Simulation summary

r²SCAN molecular dynamics run on initially adsorbate-free Mo(100) slab with F added at an areal density of 2.5 nm⁻², recoil ejection of F from the surface, individual trajectory of fluorine recoiling perpendicularly outward from the very top of the slab, initial kinetic energy 5.9 eV, 2 F–Mo bonds to the surface, 0 K, 0.79 nm² cell (remark: the fragment may still share charge with the slab where its flight was stopped) finished: rise of the F (at 7.17 fs) = 0.54 Å, rise of the F (at 15.37 fs) = 1.07 Å, rise of the F (at 23.37 fs) = 1.51 Å, rise of the F (at 34.65 fs) = 2.04 Å, rise of the F (at 47.72 fs) = 2.58 Å